Crystal	Space group	Method	Remark	Magnetic moment per atom [Bohr magnetons per atom]
Pb2Cl3F	Cmmm, no. 65	HSE06	-	0.00
Zr5Ge3C	P63/mcm, no. 193	PBE	-	0.00
CsCl-type RbI	Pm-3m, no. 221	HSE06	-	0.00
MnKCl3	Pnma, no. 62	r2SCAN+U+rVV10	-	0.00
Sn2P2S6	Cmc21, no. 36	r2SCAN+rVV10	-	0.00
MgLiPS4	I-4, no. 82	PBE	-	0.00
CoHgF8	C2/m, no. 12	r2SCAN+U	-	0.30
Au3NaSi2	P6/mmm, no. 191	PBE	-	0.00
UEu2CaN4	I4/mmm, no. 139	r²SCAN	-	1.75
monoclinic MnLi2O3	-	PBE	-	0.00
MnCuRbSe2	I-4m2, no. 119	r²SCAN	-	0.00
Mg3AlBN4	P2/m	r²SCAN	-	0.00
Zn4Na2O5	C2/m, no. 12	r²SCAN	-	0.00
YPbCl5	P212121, no. 19	r2SCAN+rVV10	-	0.00
Mn2Cs3F6	I4/mmm, no. 139	r2SCAN+U	-	0.00
ThBaO3	R-3c, no. 167	r²SCAN	-	0.00
LaScO3	R-3c	r²SCAN	-	0.00
Sn3InAuCs4	Cc, no. 9	PBE	-	0.00
ErS2	I4/mcm	r²SCAN	4f moments left out; the magnetic order is undecided	0.08
O3-NiO2	-	r2SCAN+U	-	0.00
ZnSeS	P213, no. 198	HSEsol	-	0.00
LiNi2SbO6	R3	r²SCAN	-	0.00
Ag2GeTe2	P-3m1	PBE	-	0.00
MoKCl4	Cmc21, no. 36	r2SCAN+U+rVV10	-	0.00